We ran HSE06 (partly with r²SCAN force constants) + T-matrix and Boltzmann transport on the point defect Sc_Hf in monoclinic HfO2 in P2_1/c (charge -1, no free-carrier scattering, 1e20 defects/cm³, averaged over directions) (remark: the same calculation in r2SCAN missed its lab check on dopants that give free carriers; the host's anharmonic force constants fit less well than usual) and found that its lattice thermal conductivity at 300 K (with only the defect's mass change) is 12.3 W/(m K).

When an In atom (with a share of the trapped electrons; neighbours O at 2.10, 2.17 and 2.22 Å; nearest metal Ga at 2.57 Å; 5.11 Å from the defect) at an O vacancy holding one H (charge -1; as H on metal; the missing O was bonded to 1 In, 1 Ga and 2 Zn; nearest metals Zn at 1.9 Å, Zn at 2.1 Å, In at 2.7 Å, Ga at 2.7 Å and Zn at 3.1 Å) in InGaZnO4 in the amorphous phase is calculated with r²SCAN ΔSCF (remark: not checked against measurements; a learned potential made the glass; metals trap two of the electrons, and in HSE06 such forms are almost never as stable as charge +1; without the cell's charged background, about 0.2 eV higher per unit of positive charge), the core-level In 3d binding-energy shift (relative to its element's mean in the defect-free film) is -0.51 eV.